Calculations on GeClF2 in I4/mcm, No. 140 with G0W0 from r2SCAN yield a G0W0 band narrowing at the Fermi level (r2SCAN starting point) of 0.00 %, an occupied bandwidth from G₀W₀ on top of r²SCAN of 4.33 eV and a G_0W_0(r²SCAN) QP spectral weight Z at the Fermi energy of 0.63.
With r2SCAN, we obtain for Ag2Au4Bi in Cmcm a magnetization M of 0.00 μB/atom.
With r2SCAN+U, we obtain for LuTiO3 perovskite an elastic shear modulus of 75 GPa and a Young's modulus E of 199 GPa.
Calculations on Sb2Te3 in Pnma, No. 62 with r2SCAN+rVV10 yield an energy above the lowest-energy combination of other phases of 16 meV atom⁻¹.
Calculations on OsIr2ZnGa2Ge2 in P-4n2, No. 118 with r2SCAN yield a magnetization M of 0.00 μB/atom.
With r2SCAN, we obtain for BePtS2 in P42/mmc a mass per unit volume of 6.70 g/cm^3 and an energy above the lowest-energy combination of other phases of 47 meV atom⁻¹.
With r2SCAN, we obtain for Fe2Al2SiTe2 in P2_1/m, No. 11 a calculated bandgap of 0.00 eV.
With r2SCAN+rVV10, we obtain for Hg4MoO5 in P2/c, No. 13 an elastic shear modulus of 21 GPa and a Young's modulus E of 55 GPa.
Calculations on Mg2ZnSbAs in P3m1, No. 156 (temperature: 300) with derived from AMSET without the carriers' screening of phonons (r2SCAN's bands fitted to HSE06's, with spin-orbit coupling), and from the phonons' Boltzmann equation (r2SCAN) yield a peak n-type ZT at 300 K with the calculated lattice thermal conductivity of 0.36.
Calculations on TiGeTe in P4/nmm, No. 129 with r2SCAN yield a ΔE_f of -0.62 eV per atom.
Calculations on TiNb2 in P-3m1 (spin-orbit: if heavy) with linear response in r2SCAN yield an electron-phonon coupling constant of 1.40.
Calculations on Co4Si7P in P-43m, No. 215 with r2SCAN yield a magnetization M of 0.00 μB/atom.
Calculations on CsSi8H in P21/m (wavelength: 193) with HSE06 with independent particles yield a HSE06 absorption coefficient at 193 nm of 167.19 per μm and an ε_∞ (HSE06-IPA) of 9.33.
Calculations on InGa2S3 in Pnnm (temperature: 300) with r2SCAN+rVV10 yield a lattice thermal conductivity along the c axis at 300 K (BTE, r2SCAN) of 14.51 W/m·K.
With r2SCAN with the gap of HSE06, with independent particles, we obtain for Y2AlTe2I5 in C2/m, No. 12 (gap: HSE06, wavelength: 193, period: 100, width: 30, height: 150) an index of refraction of the film at 193 nm of 2.25 and an Im(ñ) of the film at 193 nm of 1.34.
Calculations on CaScAu2 in Fm-3m with phonons alone in r2SCAN, at 300 K yield an electronic mean free path ℓ at T = 300 K calculated with r²SCAN of 5.5 nm.